Computed values

compound	symmetry	functional	result
tetragonal MgMoRh2	P4/mmm, No. 123	DFT (r2SCAN)	electrons per atom (filled shells, Mo 4d) 5.1; band centre from the Fermi level (filled shells, Mo 4d) -2.79 eV; electrons per atom (filled shells, Rh 4d) 8.4; band centre from the Fermi level (filled shells, Rh 4d) -2.72 eV
cubic Ni6PY12	Im-3, No. 204	DFT (r2SCAN)	electrons per atom (filled shells, Y 4d) 2.1; band centre from the Fermi level (filled shells, Y 4d) -1.61 eV; electrons per atom (filled shells, Ni 3d) 8.9; band centre from the Fermi level (filled shells, Ni 3d) -2.03 eV; electrons per atom (filled shells, P 3p) 4.1; band centre from the Fermi level (filled shells, P 3p) -2.99 eV
orthorhombic La3Rh3Zn	Cmcm, No. 63	DFT (r2SCAN)	electrons per atom (filled shells, Zn 3d) 9.9; band centre from the Fermi level (filled shells, Zn 3d) -7.25 eV
monoclinic GeLiTe3V	P2_1/m, No. 11	r2SCAN+rVV10	electrons per atom (filled shells, Ge 4s) 1.7; band centre from the valence band top (filled shells, Ge 4s) -7.56 eV; electrons per atom (filled shells, Ge 4p) 2.3; electrons per atom (filled shells, V 3d) 3.8; band centre from the valence band top (filled shells, V 3d) -1.59 eV; electrons per atom (filled shells, Te 5s) 1.8
orthorhombic Bi2Sc5Si2	Cmce, No. 64	DFT (r2SCAN)	electrons per atom (filled shells, Sc 3d) 1.9; band centre from the Fermi level (filled shells, Sc 3d) -2.05 eV; electrons per atom (filled shells, Si 3p) 3.3; band centre from the Fermi level (filled shells, Si 3p) -2.79 eV; electrons per atom (filled shells, Bi 6s) 1.7; band centre from the Fermi level (filled shells, Bi 6s) -11.40 eV
monoclinic Br6Li4Zn	Cc, No. 9	r2SCAN+rVV10	electrons per atom (filled shells, Zn 3d) 10; band centre from the valence band top (filled shells, Zn 3d) -5.29 eV; electrons per atom (filled shells, Br 4p) 5.7; band centre from the valence band top (filled shells, Br 4p) -1.29 eV
cubic AlFe4W	F-43m, No. 216	DFT (r2SCAN)	electrons per atom (filled shells, W 5d) 5.1; band centre from the Fermi level (filled shells, W 5d) -2.94 eV; electrons per atom (filled shells, Fe 3d) 6.8; band centre from the Fermi level (filled shells, Fe 3d) -2.71 eV; electrons per atom (filled shells, Al 3p) 2.7; band centre from the Fermi level (filled shells, Al 3p) -3.92 eV
orthorhombic GeInLaSn	Pmmm, No. 47	DFT (r2SCAN)	electrons per atom (filled shells, In 5p) 1.7; band centre from the Fermi level (filled shells, In 5p) -3.18 eV; electrons per atom (filled shells, Sn 5s) 1.4; band centre from the Fermi level (filled shells, Sn 5s) -7.06 eV; electrons per atom (filled shells, Sn 5p) 2.4; band centre from the Fermi level (filled shells, Sn 5p) -2.65 eV
trigonal CeIr2P2Th	P-3m1, No. 164	DFT (r2SCAN)	electrons per atom (filled shells, Th 5f) 0.7; band centre from the Fermi level (filled shells, Th 5f) -2.04 eV; electrons per atom (filled shells, Ir 5d) 8.0; band centre from the Fermi level (filled shells, Ir 5d) -3.12 eV; electrons per atom (filled shells, P 3p) 3.5; band centre from the Fermi level (filled shells, P 3p) -4.17 eV
rhombohedral Au4Ir3La8Pd	R-3m, No. 166	DFT (r2SCAN)	electrons per atom (filled shells, Pd 4d) 9.2; band centre from the Fermi level (filled shells, Pd 4d) -3.58 eV; electrons per atom (filled shells, Au 5d) 9.6; band centre from the Fermi level (filled shells, Au 5d) -4.99 eV
monoclinic Cl3GeTl	P2_1/m, No. 11	r2SCAN+rVV10	electrons per atom (filled shells, Tl 6s) 2.0; band centre from the valence band top (filled shells, Tl 6s) -3.21 eV; electrons per atom (filled shells, Tl 6p) 0.7; electrons per atom (filled shells, Ge 4s) 1.8; band centre from the valence band top (filled shells, Ge 4s) -5.59 eV; electrons per atom (filled shells, Ge 4p) 1.7
rhombohedral Tm2Zn17	R-3m, No. 166	DFT (r2SCAN)	electrons per atom (filled shells, Tm 5d) 3.1; band centre from the Fermi level (filled shells, Tm 5d) -2.25 eV; electrons per atom (filled shells, Zn 3d) 10; band centre from the Fermi level (filled shells, Zn 3d) -7.84 eV